gaseous Mo(NCMe)2⁺, sextet, rearranged, cation of: bis(acetonitrile)molybdenum by ωB97X-D3(BJ) -> Hirshfeld atomic charge of Mo 0.45 e, Hirshfeld atomic spin population of molybdenum 4.65